compound & case & theory & remark & quadrupole coupling C_Q of ⁷¹Ga [MHz] \\
\hline
amorphous InGaZnO4 of low density (4.75 g/cm³) & Ga atom (bonded to 4 O; 3.75 Å from the defect) at an O vacancy holding one H (charge +1; as H on metal; the missing O was bonded to 2 In and 1 Ga; nearest metals Ga at 1.8 Å, In at 2.3 Å, In at 2.4 Å, Ga at 3.3 Å and Zn at 3.4 Å) & HSE06 on r2SCAN geometries & such values missed their lab check; a learned potential made the glass & 25.8 \\